Formula  System  Theory  Remark  Core-level In 3d5/2 binding energy (from the vacuum level of the adsorbate-free surface, calibrated to one measured line) [eV]
clean bixbyite In<sub>2</sub>O<sub>3</sub>(111) surface  surface In atom (bonded to 5 O, and to Cl of the adsorbate; 0.8 Å below the adsorbate-free surface's top heavy atom) beside reacted ZrCl4 (split into Cl3Zr (on In and O) and Cl (on In)), surface coverage 0.56 nm⁻²  HSE06 ΔSCF on r2SCAN+rVV10 geometries  its lab check passed, but had no case like this; its calibration, in a metal, may not carry over; other products may be lower  449.28